DFT results

| compound | theory | remark | activation barrier from the adsorbed reactant [eV] |
|---|---|---|---|
| reaction Ru(cyclo[C(CH2)CHCHCHCH])(MeCp)* → Ru(MeCp)* + cyclo[C(CH2)CHCHCHCH]* on Ru(0001) | r2SCAN+rVV10//rev-vdW-DF2 | the same calculation in rev-vdW-DF2 missed its lab check | 0.05 |
| the reaction cyclo[CCHCH(O)CHCHCH]* → cyclo[CCCH(O)CHCHCH]* + H* on Mo(321) | RPBE//rev-vdW-DF2 | - | 0.29 |
| dissociation of SiClF₂* into SiClF* and F* on Si-terminated hexagonal MoSi₂(101̄1) | optB88-vdW//rev-vdW-DF2 | the same calculation in rev-vdW-DF2 missed its lab check | 0.08 |
| surface reaction CH₃C(CH₂)(CH₃)NH₂_ads → CH₃C(CH)(CH₃)NH₂_ads + H_ads on single-crystal Ir(111) | rev-vdW-DF2 | this method missed its lab check | 0.37 |